Calculated properties

Ge$_{3}$Si$_{3}$N$_{8}$ (space group C2), neutral nitrogen monovacancy ($\mathrm{V_{N}}$) (site 4 of 4), relative to the pure elements, supercell of 28 atoms / PET-OMat-S (machine-learned potential) / formation enthalpy: 2.9 eV
Sn2SiGeO8 (space group Immm) / DFT (PBEsol) / conduction-band effective mass: 0.23 mₑ
TiIrO$_{4}$(010) surface (space group Cmmm), thickness t = 13.1 Å / DFT (PBE) / average nearest-neighbor distance: 1.952 Å / film thickness t from the outermost nuclear positions: 12.38 Å / minimum atomic pair distance r$_{min}$: 1.819 Å
titanium nitride (space group I4/mmm), chlorine incorporated on the nitrogen sublattice ($\mathrm{Cl_{N}}$), biaxial ε$_{∥}$ = -1% on (001), doping level 1/16 / DFT (PBEsol) / near-Fermi-level density of states (DOS, window half-width ≈ 0.4 eV): 0.380 states/eV per atom